First-principles data

N-terminated ε-TaN(10-11) with one Ta atom 3.7 Å below the surface replaced by Rh; BEEF-vdW on rescaled rev-vdW-DF2 geometries (remark: the same calculation in rev-vdW-DF2 missed its lab check on pure metals; metastable, as a structure with a displaced host atom lies lower); substitutional formation energy E_form (Rh supplied by solid rhodium, Ta removed to solid tantalum): 4.18 eV
single Ni-for-Mo substitution in the uppermost atomic plane of Mo(111); r2SCAN+rVV10 on rescaled rev-vdW-DF2 geometries (remark: the same calculation in rev-vdW-DF2 missed its lab check on pure metals); ΔE_subst with ferromagnetic Ni(s) as source and Mo(s) as sink: -0.26 eV; energy of segregation from the corresponding site 5.2 Å deep to this site (negative if favorable): -1.45 eV
Al/Ni-terminated NiAl(110) with one Ni atom 0.2 Å below the surface replaced by Nb; r2SCAN+rVV10 on rescaled rev-vdW-DF2 geometries (remark: the same calculation in rev-vdW-DF2 missed its lab check on pure metals); substitution energy of Nb for Ni relative to solid Nb and ferromagnetic bulk Ni: 1.71 eV; energy of segregation from the corresponding site 4.2 Å deep to this site (negative if favorable): -0.77 eV
substitutional Nb at a top-layer Si site of the Si-terminated TaSi2(10-12) surface; RPBE on rescaled rev-vdW-DF2 geometries (remark: the same calculation in rev-vdW-DF2 missed its lab check on pure metals); substitutional formation energy E_form (Nb supplied by solid niobium, Si removed to solid silicon): 1.70 eV; energy of segregation from the corresponding site 4.2 Å deep to this site (negative if favorable): -0.10 eV
Rh_Cu defect 2.5 Å below the Cu(110) surface; rev-vdW-DF2 (remark: this method missed its lab check on pure metals); substitutional formation energy E_form (Rh supplied by solid rhodium, Cu removed to solid copper): 0.15 eV; energy of segregation from the corresponding site 3.7 Å deep to this site (negative if favorable): 0.20 eV
Rh in place of one Ru atom 4.6 Å below the Ru(10-10) surface; r2SCAN+rVV10 on rescaled rev-vdW-DF2 geometries (remark: the same calculation in rev-vdW-DF2 missed its lab check on pure metals); substitutional formation energy E_form (Rh supplied by solid rhodium, Ru removed to solid ruthenium): -0.06 eV
K-for-W substitution in amorphous W64B20N16, averaged over sites; r2SCAN (remark: not checked against measurements; a learned potential made the glass); substitutional formation energy referenced to bulk K and bulk W: 4.85 eV
δ-Ni2Si(100) slab in which one Si atom 3.1 Å below the Ni-terminated surface is replaced by H, b < a < c setting, H off-centre in the vacancy, vacancy formation included; RPBE on rescaled rev-vdW-DF2 geometries (remark: the same calculation in rev-vdW-DF2 missed its lab check on pure metals; the clean slab may be magnetic); substitution energy of H for Si, H from gaseous ½ H2, Si returned to solid Si: 2.30 eV
Bi-for-Ta substitution in amorphous Ta4N, averaged over sites; r2SCAN (remark: not checked against measurements; a learned potential made the glass); substitutional formation energy referenced to bulk Bi and bulk Ta: 2.10 eV
Nb_Ni in NiSi(010) (Ni/Si-terminated, site depth 5.0 Å), lattice parameters b < a < c; r2SCAN+rVV10 on rescaled rev-vdW-DF2 geometries (remark: the same calculation in rev-vdW-DF2 missed its lab check on pure metals); substitution energy of Nb for Ni relative to solid Nb and ferromagnetic bulk Ni: 2.13 eV
Mg in place of one Si atom 0.6 Å below the Si-terminated hexagonal MoSi2(10-11) surface; RPBE on rescaled rev-vdW-DF2 geometries (remark: the same calculation in rev-vdW-DF2 missed its lab check on pure metals); substitutional formation energy E_form (Mg supplied by solid magnesium, Si removed to solid silicon): 0.07 eV; energy of segregation from the corresponding site 4.5 Å deep to this site (negative if favorable): -1.30 eV
Si substituted for one N atom 2.1 Å below the TiN(100) surface; r2SCAN+rVV10 on rescaled rev-vdW-DF2 geometries (remark: the same calculation in rev-vdW-DF2 missed its lab check on pure metals); energy to substitute Si for N, with Si from Si(s) and N released as gaseous NH3 minus 3/2 H2: 6.01 eV
iridium incorporated at one Al lattice site 5.3 Å beneath the Al3Ta(110) surface (Al-terminated); RPBE on rescaled rev-vdW-DF2 geometries (remark: the same calculation in rev-vdW-DF2 missed its lab check on pure metals); substitutional formation energy E_form (Ir supplied by solid iridium, Al removed to solid aluminum): -0.22 eV
Al-terminated γ-TiAl(110) with one Ti atom replaced by Sc at a depth of 4.2 Å, Miller indices in the 4-atom cell setting; r2SCAN+rVV10 on rescaled rev-vdW-DF2 geometries (remark: the same calculation in rev-vdW-DF2 missed its lab check on pure metals; the slab may have a lower magnetic state); substitutional formation energy E_form (Sc supplied by solid scandium, Ti removed to solid titanium): 0.32 eV
Be-for-Ni substitution in amorphous Ni50Ta50, averaged over sites; RPBE on r2SCAN geometries (remark: not checked against measurements; a learned potential made the glass; only 2 sites gave a value); substitutional formation energy referenced to bulk Be and bulk Ni: 0.15 eV
Bi-for-Ru substitution in amorphous Ru50Zr50, averaged over sites; r2SCAN (remark: not checked against measurements; a learned potential made the glass); substitutional formation energy referenced to bulk Bi and bulk Ru: 0.61 eV